| crystal | system | functional | remark | log10 of the uptake rate ratio of Ru(0001) to SiO2 at 150 °C |
|---|---|---|---|---|
| clean ruthenium (0001) versus OH-terminated amorphous SiO2 (4.1 OH/nm²) | initial uptake of (2,4-dimethylpentadienyl)(ethylcyclopentadienyl)ruthenium after the inhibitor acetic acid (100 Pa; a layer with a one-molecule gap in each cell wherever it stays), precursor at 10 Pa | transition-state theory on rev-vdW-DF2//r²SCAN+rVV10 (no better than guessing on published processes) | this method missed its lab check on sticking probabilities; first steps on ideal surfaces, not a film's selectivity; one patch of a glass that a learned potential made; the slab has a lower form; this approach missed its lab check on selectivity; uptake on Ru(0001) is rough; uptake on SiO2 may be too low | -5.2 |